Calculated properties

PBEsol+DMFT gives Mn2CoS2O4 (space group Cm) a max. long-lived d moment (PM state) of 3.038 μ_B and a largest instantaneous d-shell magnetic moment of 3.251 μ_B.
PBEsol+DMFT predicts that the (100) surface of BaPdSi3 (space group I4mm) (d_slab = 6.6 Å) has a max. long-lived d moment (PM state) of 0.000 μ_B, a largest instantaneous d-shell magnetic moment of 0.691 μ_B and a ratio of the quasiparticle effective mass to the band mass of 1.002.